DFT results

When the gas-phase dissociative ionization e⁻ + Ru(CO)4(thf) → Ru(CO)3(thf) + CO⁺ + 2 e⁻ (thf: tetrahydrofuran) is calculated with ωB97M-V//ωB97X-D3(BJ) (remark: not checked against measurements), the thermochemical threshold energy at 0 K is 15.27 eV.
When gaseous NbF5(NH3) (name: amminepentafluoroniobium) is calculated with B2GP-PLYP-D3(BJ)//ωB97X-D3(BJ) (remark: not checked against measurements), the vertical ionization energy is 13.40 eV, the adiabatic ionization energy (the cation is in loosely held pieces) is 10.53 eV, the vertical electron affinity is 0.45 eV, the adiabatic electron affinity is 1.29 eV and the anion vertical detachment energy is 1.92 eV.
When the reaction Zn(C2H5)2* + MoOF4* → Zn(C2H5)2F* + MoOF3* on Mo(110) is calculated with harmonic transition-state theory on rev-vdW-DF2 (remark: this method missed its lab check on barriers; the barrier may be too low, as DFT didn't follow the whole path), the log10 of the forward rate constant in s⁻¹ (200 °C, per site at unit coverages) is 10.4, the log10 of the forward rate constant in s⁻¹ (300 °C, per site at unit coverages) is 10.8 and the log10 of the forward rate constant in s⁻¹ (400 °C, per site at unit coverages) is 11.1.
When the reaction IrCl* → Ir* + Cl* on Ir(111) precovered with 7.8 CO per nm² (1.03 nm² cell) is calculated with rev-vdW-DF2 (remark: this method missed its lab check on clean surfaces' barriers; the layer rearranges into a higher form than its reference, and a lower one may exist), the activation barrier from the adsorbed reactant is 1.38 eV, the reverse activation barrier from the separately adsorbed products is 0.64 eV and the energy of the transition state less that on the clean surface, both relative to the gas is 0.95 eV.